Simulation summary

We ran r²SCAN on HSE06 geometries on the complex formed by aluminum replacing hafnium and scandium replacing hafnium in ordered Hf₀.₅Zr₀.₅O₂ (Pc, no. 7) (polar orthorhombic phase, Hf and Zr in alternate (001) planes, charge -1, spin 1/2, about C1 symmetry, nucleus: Sc with 7 O at 2.04 to 2.58 Å, part of the defect, 2.58 Å from the atom with the most spin) (remark: this charge is never the stable one) and found that its atomic spin population (Voronoi partitioning) is -0.003 electrons. When the dissociation of adsorbed HCHO into CH₂* and O* on Ru(0001) bearing 1.3 2,4-dimethylpentadienyl per nm² (1.59 nm² cell, dmpd: 2,4-dimethylpentadienyl) is calculated with r²SCAN+rVV10//rev-vdW-DF2 (remark: the same calculation in rev-vdW-DF2 missed its lab check on clean surfaces' barriers; the clean surface's cell may differ in width), the ETS(covered) − ETS(clean), both relative to the gas phase is 0.17 eV. When atomic H adsorbed on Mo(110) precovered with 1.1 PhMe per nm² (lateral cell area: 1.75 nm²) is calculated with r²SCAN+rVV10//rev-vdW-DF2 (remark: the same calculation in rev-vdW-DF2 missed its lab check on clean surfaces), the H₂(g)-referenced formation energy is -0.82 eV. When dipalladium silicide (Pd₂Si) (P6̄2m, no. 189) (Fe₂P structure, sheared on the (0001) plane in the [1̄21̄0] direction, all other stresses zero) is calculated with RPBE, the true stress in shear at 1.4% strain is 1.26 GPa, the true stress in shear at 3.5% strain is 3.11 GPa, the true stress in shear at 7% strain is 5.88 GPa, the true stress in shear at 10.5% strain is 7.68 GPa, the true stress in shear at 12.2% strain is 8.31 GPa and the true stress in shear at 14% strain is 8.74 GPa.